DFT results

1. HgSe in Pmn21, (100) surface, 15.8 Å film: PBEsol+D3(BJ) calculated E_g 0.2 eV; vs measured: bulk HgSe (F-43m): band gap 0.0 eV (zero-gap material)
2. BiInO3 in Pna21, (100) surface, 8.9 Å film: HSE06 hybrid DFT calculated E_g 3.5 eV
3. SnAs (tin monoarsenide), slab model of the (110) surface, ~12 Å thick: DFT (PBEsol) calculated E_g 0.0 eV
4. (110)-oriented RuIr3 surface in P4/mmm, slab thickness = 3.8 Å: HSE06 hybrid DFT calculated E_g 0.0 eV
5. SrPt2SnAs in P21/m, (010) surface, 6.7 Å film: rMS-RPBEl calculated E_g 0.0 eV
6. InAl2N3 in Pmn21: HSE06 hybrid DFT calculated E_g 2.5 eV
7. SnBr2 (stannous bromide) in P-3m1, two-dimensional crystal, 4-layer stack: HSEsol calculated E_g 2.6 eV; vs measured: bulk SnBr2 (Pnma): band gap 3.4 eV
8. (010)-oriented BaMgS2 surface in Pmmn, slab thickness = 12.5 Å: r2SCAN meta-GGA calculated E_g 2.4 eV
9. (11-20)-oriented SrPt2Si surface in P6_222, slab thickness = 7.2 Å: HSE12s calculated E_g 0.0 eV
10. TaNi5PdAl in P4/mmm: DFT (PBEsol) calculated E_g 0.0 eV
11. (001)-oriented Hf2CuSi4 surface in Cmcm, slab thickness = 9.1 Å: DFT (PBEsol) calculated E_g 0.0 eV
12. HfPdSi in P2_1/m: HSE06 hybrid DFT calculated E_g 0.0 eV
13. CoNi3 in R-3m: HSE06 hybrid DFT (remark: doubtful: the cell isn't fully relaxed) calculated E_g 0.0 eV
14. LaScZn2 in P4/mmm, (110) surface, 7.3 Å film: HSE06 hybrid DFT calculated E_g 0.0 eV
15. AgCu6 in Immm, (100) surface, 5.3 Å film: r2SCAN meta-GGA calculated E_g 0.0 eV
16. (100)-oriented Sr3GeO surface in Pnma, slab thickness = 14.2 Å: HSE06 hybrid DFT calculated E_g 0.3 eV
17. (111)-oriented Y6In2N surface in Fm-3m, slab thickness = 22.1 Å: DFT (PBEsol) calculated E_g 0.0 eV
18. Fe2AgAl3 in P4/mmm: HSE06 hybrid DFT calculated E_g 0.0 eV
19. Ca2AuGa in Amm2: PBEsol+D3 calculated E_g 0.0 eV
20. B8C4SeS3 in C2: HSE06 hybrid DFT calculated E_g 2.0 eV
21. (100)-oriented MgLaRhSi2 surface in I-4m2, slab thickness = 8.2 Å: HISS calculated E_g 0.0 eV
22. Li3As in P63/mmc, (0001) surface, 15.6 Å film: GW (G0W0 from r2SCAN) calculated E_g 2.1 eV
23. In2AlP2As in P1: DFT (PBEsol) calculated E_g 0.9 eV
24. Ta5Sn, slab model of the (010) surface, thickness ≈ 14 Å, indexed as {110} in the underlying cubic cell, V substituted for the outermost Ta: HSE06 hybrid DFT calculated E_g 0.0 eV